First-principles data

At the the Boltzmann equation for a metal (on r²SCAN's electron-phonon coupling, with PBEsol's spin-orbit correction) level, cubic Pt7Sb in Fm-3m, #225 shows a conduction-electron mean free path at 300 K calculated with r2SCAN plus any correction for spin-orbit interaction of 2.6 nm, a phonon-limited electrical resistivity at 300 K of 70.98 μΩ-cm, a r2SCAN square-wire resistivity ρ (w = 8 nm, T = 300 K, any SOC correction included) of 83.4 μΩ-cm, a Drude momentum relaxation time of electrons at 300 K in r2SCAN, with any spin-orbit coupling correction included of 6.9 fs, a ratio of worst-direction to best-direction resistivity in r2SCAN, after any SOC correction of 1.00 and a lowest principal value of ρ_e-ph at 300 K from r2SCAN with any correction for spin-orbit interaction of 70.98 μΩ-cm.
At the r²SCAN+U level, orthorhombic CrUO4 in Pbcn, #60 shows a maximum magnetic moment on an individual atom of 2.39 Bohr magnetons, a saturation magnetisation μ_0M_s of 0.63 T and an E(lowest non-FM order) − E(FM) of 4 meV per magnetic atom.